Simulation summary

crystal  space group  method  F_vib(50 K) [meV atom⁻¹]  F_vib(100 K) [meV atom⁻¹]  F_vib(200 K) [meV atom⁻¹]  F_vib(298 K) [meV atom⁻¹]  F_vib(600 K) [meV atom⁻¹]  F_vib(1000 K) [meV atom⁻¹]
Sr4Sb6O19  I23, cubic  r²SCAN  68  67  57  41  -46  -216